Y2Zr2GaSb (space group I4mm)
functional: r2SCAN
interband ε2 (0.5 eV): 41
interband ε2 (0.75 eV): 33
interband ε2 (1 eV): 26
interband ε2 (1.25 eV): 24
interband ε2 (1.5 eV): 21
interband ε2 (2 eV): 14

Y8RhGa3 (space group P6_3mc)
functional: r2SCAN
mean Bader basin volume (Y): 19.2 Å³
mean Bader basin volume (Rh): 39.3 Å³
mean Bader basin volume (Ga): 38.8 Å³

V2Ni9As (space group P4/mmm)
functional: r2SCAN
electrons per atom (filled shells, V 3d): 3.9
band centre from the Fermi level (filled shells, V 3d): -2.98 eV
electrons per atom (filled shells, Ni 3d): 8.8
band centre from the Fermi level (filled shells, Ni 3d): -2.45 eV
electrons per atom (filled shells, As 4s): 1.7
band centre from the Fermi level (filled shells, As 4s): -12.69 eV

MgMnCl6 (space group C2)
functional: r2SCAN+U+rVV10 shifted to the HSE06 gap
refractive index at long wavelengths: 2.11
electronic permittivity: 4.44
refractive index at 589 nm: 2.44
birefringence at long wavelengths: 0.054
birefringence at 589 nm: 0.121
onset of direct absorption at 1 per μm: 2.32 eV

Y2RuSi (space group P2_1/m)
functional: r2SCAN
nearest neighbours (Ru–Si): 2.43 Å
nearest neighbours (Y–Ru): 2.86 Å

CrAmTeO6 (space group P-31c)
functional: HSE06
calculated band gap: 3.27 eV

Sc4ZrCo (space group P4/mmm)
functional: r2SCAN
unscreened plasma energy of free electrons: 3.13 eV
least unscreened plasma energy over polarisations: 2.40 eV
lowest plasmon: 7.35 eV
plasmonic quality −ε1/ε2 at 633 nm: 0.08
sunlight absorbed by an opaque piece: 44 %
daylight through a 10 nm film: 31 %

Ca2IrCuN (space group P4/mmm)
functional: r2SCAN
formation energy: -0.52 eV per atom